| compound | symmetry | theory | result |
|---|---|---|---|
| MgBeTe₂ | Pmn2₁ | r2SCAN+rVV10 | single-crystal elastic constant C44 30.4 GPa; single-crystal elastic constant C55 28.2 GPa; single-crystal elastic constant C66 14.1 GPa |
| C12H26Br2CaN6O8 | P-1 | r2SCAN+rVV10 | single-crystal elastic constant C44 8.6 GPa; single-crystal elastic constant C55 10.3 GPa; single-crystal elastic constant C66 9.2 GPa; single-crystal elastic constant C14 -1.8 GPa; single-crystal elastic constant C15 -1.7 GPa; single-crystal elastic constant C16 1.8 GPa |
| CaVSi₂O₇ | C2 | r2SCAN+U | single-crystal elastic constant C11 318 GPa; single-crystal elastic constant C12 103 GPa; single-crystal elastic constant C13 120 GPa; single-crystal elastic constant C22 208 GPa; single-crystal elastic constant C23 124 GPa; single-crystal elastic constant C33 251 GPa |
| Ti₃Fe₂Zn | P4/mmm | r2SCAN | single-crystal elastic constant C11 205 GPa; single-crystal elastic constant C12 66.3 GPa; single-crystal elastic constant C13 81.1 GPa; single-crystal elastic constant C33 204 GPa; single-crystal elastic constant C44 68.3 GPa; single-crystal elastic constant C66 75.1 GPa |
| Ca₂MgTaO₆ | P2₁/c | r2SCAN | single-crystal elastic constant C11 228 GPa; single-crystal elastic constant C12 88.9 GPa; single-crystal elastic constant C13 98.0 GPa; single-crystal elastic constant C22 230 GPa; single-crystal elastic constant C23 96.8 GPa; single-crystal elastic constant C33 212 GPa |
| MgPtCu₄ | F4̄3m | r2SCAN | single-crystal elastic constant C11 216 GPa; single-crystal elastic constant C12 117 GPa; single-crystal elastic constant C44 61.5 GPa |
| La₆Al₃S₁₄ | P3 | r2SCAN | single-crystal elastic constant C15 1.3 GPa |
| manganese metasilicate garnet | - | r2SCAN+U | single-crystal elastic constant C11 278 GPa; single-crystal elastic constant C12 119 GPa; single-crystal elastic constant C13 107 GPa; single-crystal elastic constant C33 282 GPa; single-crystal elastic constant C44 66.5 GPa; single-crystal elastic constant C66 74.4 GPa |
| Sc₂Ti₃Si₄ | P2₁/c | r2SCAN | single-crystal elastic constant C11 245 GPa; single-crystal elastic constant C12 82.1 GPa; single-crystal elastic constant C13 64.0 GPa; single-crystal elastic constant C22 242 GPa; single-crystal elastic constant C23 64.5 GPa; single-crystal elastic constant C33 257 GPa |
| Sc7SnS5 | Cmcm | r2SCAN | single-crystal elastic constant C44 42.1 GPa; single-crystal elastic constant C55 51.9 GPa; single-crystal elastic constant C66 81.1 GPa |
| CuInTiTe3 | Cmcm | r2SCAN+rVV10 | single-crystal elastic constant C44 8.8 GPa; single-crystal elastic constant C55 22.2 GPa; single-crystal elastic constant C66 33.5 GPa |
| Y4PtGa3 | Imm2 | r2SCAN | single-crystal elastic constant C11 118 GPa; single-crystal elastic constant C12 68.6 GPa; single-crystal elastic constant C13 48.8 GPa; single-crystal elastic constant C22 115 GPa; single-crystal elastic constant C23 56.1 GPa; single-crystal elastic constant C33 135 GPa |
| Y₂Hf₂N₃ | C2/m | r2SCAN | single-crystal elastic constant C11 281 GPa; single-crystal elastic constant C12 85.7 GPa; single-crystal elastic constant C13 112 GPa; single-crystal elastic constant C22 320 GPa; single-crystal elastic constant C23 83.2 GPa; single-crystal elastic constant C33 365 GPa |
| Ca₄Ir₇As₆ | Im3̄m | r2SCAN | single-crystal elastic constant C11 223 GPa; single-crystal elastic constant C12 107 GPa; single-crystal elastic constant C44 92.5 GPa |
| Y₅Se₂S₅ | C2/m | r2SCAN | single-crystal elastic constant C46 1.0 GPa |
| Ti3VC4 | I4/mmm | r2SCAN | single-crystal elastic constant C11 562 GPa; single-crystal elastic constant C12 133 GPa; single-crystal elastic constant C13 136 GPa; single-crystal elastic constant C33 565 GPa; single-crystal elastic constant C44 199 GPa; single-crystal elastic constant C66 201 GPa |